According to r2SCAN+rVV10, the band of the Si-O stretch of OH bonded to Ru and Si (mixed with the C-C stretch of CH2 bonded to two C; 2 modes per cell) at the reacting site after the step Ru(chd)(CO)3 → Ru(chd)(CO)2* + CO (chd = 1,3-cyclohexadiene) on α-cristobalite SiO2(101) with 4.9 single silanols per nm² (1.6 nm² cell) (remark: not checked against measurements; the product may have lower forms) has an infrared band strength per cell for out-of-plane polarisation of 120 km/mol.